Simulation summary

| Formula | Symmetry | Theory | Bulk modulus B [GPa] |
|---|---|---|---|
| Zn3CdO4 | P-43m | PBEsol | 134 |
| CuIr₂Y₃ | P4/mmm | MACE-MPA-0 (machine-learned potential) | 101 |
| Na₄Cs₄PoTe₃ | I4mm | PET-MAD-S 1.6 (machine-learned potential) | 15 |
| CaZnOSe | P63mc | PBEsol | 68 |
| pyrochlore Zr₂Lu₂O₇ | - | MACE-MPA-0 (machine-learned potential) | 166 |
| aluminium niobate | F4̄3m | HSE06 | 103 |
| AlInZr₂ | Cmmm | PET-OMAD-S (machine-learned potential) | 101 |
| CaCdV2O7 | C2 | PET-OMAD-S (machine-learned potential) | 82 |
| GaPd₂Mg | P4/mmm | PBEsol | 125 |
| Ir₃RuHf₂Y₂ | I4mm | PBEsol | 169 |
| RbK₃F₄ | Cmmm | PBEsol | 32 |
| CuAsSe | P3̄m1 | PET-MAD-S 1.6 (machine-learned potential) | 67 |
| Hg₃MgSTe₃ | Amm2 | PBEsol | 43 |
| ZrMg₂O₄ | C2/m | PBEsol+U | 132 |
| ZnYPd2 | P4/mmm | HSE06 | 107 |
| TaFeCSe₂ | P3m1 | BEEF-vdW | 34 |
| Zr₆BSi₂ | P6̄2m | MACE-MPA-0 (machine-learned potential) | 125 |
| PdCu6Zn | P4/mmm | PBEsol | 165 |
| Zn₃Co₄Fe | P4/mmm | MACE-MPA-0 (machine-learned potential) | 164 |
| Sn3Si2 | R3m | PET-OMAD-S (machine-learned potential) | 53 |
| magnesium boron nitride | P4/mmm | MACE-MPA-0 (machine-learned potential) | 92 |
| Al₂Ga₂Sc₃N₇ | R3̄m | PBEsol | 227 |
| Hf4PtAg | P4/mmm | HSE06 | 133 |
| AgMgCl₃ | R3̄ | PBEsol | 44 |